Calculated properties

We ran the study of adsorption in HSE06 (starting from r²SCAN's structures) on a (0001)-oriented rhombohedral Ca-Cu-In compound CaCu5In surface (R-3m, #166) and found that its ΔE_ads(COOH) at the HSE06 level is -1.64 eV, its HSE06 adsorption energy difference (COOH minus HCOO) is 0.997 eV and its ΔE_ads(HCOO) at the HSE06 level is -2.64 eV.
When a (11-21)-oriented hexagonal Tb-Ni-Zn compound TbNiZn surface (P-62m, #189) is calculated with the study of adsorption in HSE06 (starting from r²SCAN's structures) (remark: on one of two sides that nearly tie), the ΔE_ads(COOH) at the HSE06 level is -2.08 eV, the HSE06 adsorption energy difference (COOH minus HCOO) is 1.157 eV and the ΔE_ads(HCOO) at the HSE06 level is -3.23 eV.
We ran the study of adsorption in HSE06 (starting from r²SCAN's structures) on a (100)-oriented tetragonal Li-Cu-Ag compound Li3CuAg4 surface (I4/mmm, #139) and found that its ΔE_ads(COOH) at the HSE06 level is -0.98 eV, its HSE06 adsorption energy difference (COOH minus HCOO) is 1.443 eV and its ΔE_ads(HCOO) at the HSE06 level is -2.42 eV.